DFT results

1. HfVO₄ (space group #109): r2SCAN+U elastic stiffness C11 441 GPa, elastic stiffness C12 26.7 GPa, elastic stiffness C13 101 GPa, elastic stiffness C33 268 GPa, elastic stiffness C44 108 GPa, elastic stiffness C66 45.0 GPa
2. CaIr₂Sb₂ (space group #129): DFT-r2SCAN calculated energy gap 0.0 eV
3. ScMgInSn (space group #47): DFT-r2SCAN bulk modulus B_0 63 GPa
4. Ta₆CN₂ (space group #162): DFT-r2SCAN volume-specific absorption cross-section σ_abs/V of a small sphere in H₂O (400–700 nm) 11 μm²/μm³, volume-specific absorption cross-section σ_abs/V of a small sphere in H₂O (700–1350 nm) 4.4 μm²/μm³
5. Cs2LiTiCl6 (space group Immm): r2SCAN+U+rVV10 average atomic basin volume of cesium from Bader analysis 33.9 Å3, average atomic basin volume of lithium from Bader analysis 3.9 Å3, average atomic basin volume of titanium from Bader analysis 9.5 Å3, average atomic basin volume of chlorine from Bader analysis 29.5 Å3
6. Pb₉(ClO₄)₂F₁₆ (space group #148): r2SCAN + spin-orbit coupling spin-splitting energy ΔE (VB) 0.00 meV, linear-in-k valence-band spin-splitting parameter 0.00 eV Å, conduction band spin-splitting energy 0.00 meV, conduction-band spin-splitting constant α 0.00 eV Å
7. anti-Th3P4-type Y₄Sb₃: r2SCAN+rVV10 average Bader charge of Y 1.49 e, average Bader charge of Sb -1.99 e
8. C₁₇H₈F₃N₅ (space group #2): r2SCAN + spin-orbit coupling r2SCAN E_g w/ SOC 1.07 eV
9. Cs2RbTlBi2 (space group Ibam): r2SCAN+rVV10 shifted to the HSE06 gap n (E ∥ a, λ = 589 nm) 3.41, refractive index along the b axis at 589 nm 2.92, refractive index along the c axis at 589 nm 4.83
10. Ca₄Ni₂CuC₅ (space group #12): DFT-r2SCAN electric field gradient V_zz at Ni -5.44 ×10²¹ V/m², η_Q(Ni) 0.94, absolute value of eQV_zz/h at the nickel nucleus 21.3 MHz, highest-frequency Ni NQR line 12.1 MHz, electric field gradient V_zz at Cu 8.91 ×10²¹ V/m², η_Q(Cu) 1
11. Rh₂TaSn (space group #139): DFT-r2SCAN real part of the dielectric constant at a wavelength of 633 nm 11, imaginary permittivity ε″ at 633 nm 19
12. GaCrWO₆ (space group #102): r2SCAN+U energy above the ground-state hull 17 meV atom⁻¹, volumetric mass density 7.14 g/cm³
13. Y₂Ru₃Ge₅ (space group #72): DFT-r2SCAN number of 4d electrons per yttrium atom in filled states 2.1, occupied Y 4d band center relative to the Fermi level -2.86 eV, number of 4d electrons per ruthenium atom in filled states 7.5, occupied Ru 4d band center relative to the Fermi level -2.59 eV, number of 4s electrons per germanium atom in filled states 1.3, occupied Ge 4s band center relative to the Fermi level -9.25 eV
14. Mg₁₄ZrAl (space group #38): DFT-r2SCAN spectral width of the hyperbolic regime 0.00 eV, absorptive part ε_2 of the interband dielectric function averaged from 800 to 2500 nm 72
15. Pb₃TeO₄I₂ (space group #38): DFT-r2SCAN E(VB) − E(VB−1) 0.10 eV
16. NH4PbCl3 (space group R3): DFT-r2SCAN N–H nearest-neighbor distance 1.02 angstrom, H–Cl nearest-neighbor distance 2.26 angstrom, Pb–Cl nearest-neighbor distance 2.84 angstrom